CdZnFr2I6 (No. 164), cell parameters taken from Fr2MgZnI6
functional: DFT (r2SCAN)
mean distance to the nearest neighbour: 3.147 Å
mean distance from the Cd site to its 6 nearest neighbours: 2.976 Å